Simulation summary

We ran HSE06 on CdTeSe in P213 and found that its calculated smallest valence-to-conduction band separation at the same k-point is 1.44 eV.
We ran r2SCAN on a (001)-oriented LiAl3Si6 surface in Pmma and found that its surface energy σ is 0.88 J/m².
When a (112)-oriented NdBiBr surface in P4/nmm is calculated with r2SCAN+rVV10, the surface energy σ is 0.47 J/m².
When LaCo4Sn3Sb9 in R3 is calculated with r2SCAN+rVV10, the ρ is 8.09 g/cm³, the energy relative to the most stable decomposition products is -11 meV atom⁻¹ and the atomisation energy per atom is 3.80 eV per atom.